{"formula": "sample 1 of silicon contacted by amorphous Mo₀.₃₃Si₀.₆₇ with the Si atom at site 3 of plane 2 (adjacent to 1 Mo and 4 Si) replaced by Sb", "xc": "a tunnelling model on HSE06 + spin-orbit coupling", "log₁₀ of the contact resistance-area product in Ω·cm²": -8.56}
{"formula": "Σ = 9 (221) grain boundary in Ir with solute Si in interstitial void 1", "xc": "PET-MAD (a learned potential)", "E_seg per defect [eV]": -0.78, "grain boundary energy per unit area [J/m²]": 0.604, "excess volume [Å]": 0.680}
{"formula": "oxygen chemisorbed on a one-atom-thick technetium overlayer on cobalt on the (0001) face of ruthenium", "xc": "PET-MAD (a learned potential)", "O adsorption energy at 1/4 ML coverage [eV]": -4.50, "O adsorption energy (θ = 1/4 → 1/2 ML) [eV]": -4.23, "differential adsorption energy of oxygen on going from 1/2 to 1 monolayer [eV]": -3.96, "surface-normal vibrational wavenumber of O at 1/4 ML [1/cm]": 511}
{"formula": "P replacing Ge at site 3 of an amorphous Ti₀.₅₀(Si,Ge)0.50 film in contact with Si₀.₅Ge₀.₅ (sample 4, coordination: 4 Ti, 2 Ge, 1 Si)", "xc": "r2SCAN (VASP, relaxed)", "ΔE_seg (bulk reference) [eV]": -1.23, "change in electron Schottky barrier height [eV]": -0.0661, "ΔV on dopant incorporation [Å3]": -1.36}
{"formula": "adsorbed oxygen on a single-layer Pt skin on Au(111) (slab strained by +2%)", "xc": "the mean of r2SCAN and BEEF-vdW", "remark": "may be unconverged", "change in work function at a coverage of 1/4 monolayer [eV]": -0.02}
{"formula": "oxygen on a monolayer of Pt on Ru(0001), after 30 L of O2 at 400 K", "xc": "PET-MAD (a learned potential)", "differential adsorption energy ΔE_diff of the last O adatoms [eV]": -0.785, "average E_ads of O [eV]": -1.25}
{"formula": "O* on the Ag(111)-supported Os monolayer", "xc": "BEEF-vdW (Quantum ESPRESSO)", "O adsorption energy at 1/4 ML coverage [eV]": -4.17, "O adsorption energy (θ = 1/4 → 1/2 ML) [eV]": -3.41, "differential adsorption energy of oxygen on going from 1/2 to 1 monolayer [eV]": -2.02, "change in work function at a coverage of 1/4 monolayer [eV]": -0.29, "surface-normal vibrational wavenumber of O at 1/4 ML [1/cm]": 316}
{"formula": "Cu hopping along Si⁴⁺-O-Si⁴⁺ in amorphous SiO2, model A (across 5: Si-O-Si 125°)", "xc": "PET-MAD (a learned potential)", "total-energy change for the migration step [eV]": -2.01, "Em [eV]": 0.0616}
{"formula": "Si atom jump along Si(1+)–O–Si(4+) (across 28, θ(Si–O–Si) = 150°) in Si(110)/SiO₂ interface model A", "xc": "r2SCAN (CP2K, relaxed)", "formation energy with respect to the atom in crystalline silicon [eV]": 2.08, "total-energy change for the migration step [eV]": 1.34}
{"formula": "C-doped Mo Σ13(320) grain boundary (configuration 2, dopants at both interstitial sites 1 and 2)", "xc": "PET-MAD (a learned potential)", "E_seg per defect [eV]": -2.16, "grain boundary energy per unit area [J/m²]": 0.0273, "excess volume [Å]": 0.332}
{"formula": "O migration along the Sn–Si²⁺–CH₂ pathway at the Si(111)/SiO₂ interface, with Sn on the Si⁰ site and CH₂ on the O site (model C, entry 45, Si–Si bond length 2.42 Å, Si–O–Si angle 139°)", "xc": "PET-MAD (a learned potential)", "total-energy change for the migration step [eV]": 1.45, "Em [eV]": 3.68}
{"formula": "O* on the Au(111)-supported Ru monolayer", "xc": "PET-MAD (a learned potential)", "O adsorption energy at 1/4 ML coverage [eV]": -4.95, "O adsorption energy (θ = 1/4 → 1/2 ML) [eV]": -4.03, "differential adsorption energy of oxygen on going from 1/2 to 1 monolayer [eV]": -3.41, "surface-normal vibrational wavenumber of O at 1/4 ML [1/cm]": 353}
{"formula": "In for Si in plane 2 (site 4, with 2 Hf and 4 Si as neighbours) at a contact of amorphous Hf0.50Si0.50 on Si, sample 3", "xc": "a tunnelling model on r2SCAN (VASP, relaxed, force limit: 0.01, spin orbit: False)", "log₁₀ of the contact resistance-area product in Ω·cm²": -8.71}
{"formula": "O-to-O hopping of Al around Si⁴⁺ in model A of the Si(111)–SiO₂ interface (site 10, Si–O–Si = 133° and 122°)", "xc": "PET-MAD (a learned potential)", "formation energy with respect to the atom in crystalline silicon [eV]": 2.90, "total-energy change for the migration step [eV]": -0.508}
{"formula": "O hopping along Si³⁺-Ge(for Si³⁺)-O in amorphous SiO2 with an oxygen vacancy (entry 6: Si-Si 2.32 Å, Si-O-Si 155°) at -1.0% strain", "xc": "PET-MAD (a learned potential)", "total-energy change for the migration step [eV]": 5.22, "Em [eV]": 6.74}
{"formula": "Mo Σ3(112) GB with interstitial C (site 3) and substitutional S (small-volume site) in a 2× supercell", "xc": "PET-MAD (a learned potential)", "E_seg per defect [eV]": -0.693, "grain boundary energy per unit area [J/m²]": -0.325, "excess volume [Å]": 0.625}
{"formula": "O_ads on Ti(0001) (O₂ dose 10 L, dosing temperature 450 K)", "xc": "kinetic Monte Carlo on r2SCAN (VASP)", "oxygen coverage [ML]": 0.24}
{"formula": "Cu Σ5(210) GB + 2 C_i (sites 1, 2) in a ×2 cell", "xc": "r2SCAN (VASP, on a learned potential's structure, mesh ang: 24)", "E_seg per defect [eV]": -1.39, "grain boundary energy per unit area [J/m²]": -0.533}
{"formula": "reaction HF + H₂FSi–OSiH₃ → products", "xc": "OrbMol (a learned potential, on PBE0 structures)", "reaction barrier [eV]": 0.602, "ΔE [eV]": -0.168}
{"formula": "oxygen on a monolayer of Ru on Ir on Ru(0001) at +4% strain", "xc": "PET-MAD (a learned potential)", "O adsorption energy at 1/4 ML coverage [eV]": -3.93, "O adsorption energy (θ = 1/4 → 1/2 ML) [eV]": -3.52, "differential adsorption energy of oxygen on going from 1/2 to 1 monolayer [eV]": -2.72, "surface-normal vibrational wavenumber of O at 1/4 ML [1/cm]": 484}
{"formula": "(20-21) grain boundary of ruthenium whose interstitial holes 1 and 2 are both filled by O", "xc": "PET-MAD (a learned potential)", "E_seg per defect [eV]": -1.30, "grain boundary energy per unit area [J/m²]": -0.915, "excess volume [Å]": 0.685}
{"formula": "Sn_Si at the a-Ni₀.₅₀Si₀.₅₀/Si contact (plane 3, site 1, 4 Si neighbours, sample 3)", "xc": "HSE06 (VASP, unrelaxed)", "ΔE_seg (bulk reference) [eV]": 0.172, "change in electron Schottky barrier height [eV]": -0.0242}
{"formula": "S_Si at the a-Hf₀.₅₀Si₀.₅₀/Si contact (plane 3, site 3, 4 Si neighbours, sample 4)", "xc": "a tunnelling model on HSE06 + spin-orbit coupling", "log₁₀ of the contact resistance-area product in Ω·cm²": -9.49}
{"formula": "Si hopping along Si³⁺-O-Ge(for Si⁴⁺) at a Si(110)/SiO2 interface, model C (across 13: Si-O-Si 136°) at +3.2% strain", "xc": "PET-MAD (a learned potential)", "formation energy with respect to the atom in crystalline silicon [eV]": 2.89, "total-energy change for the migration step [eV]": -1.77}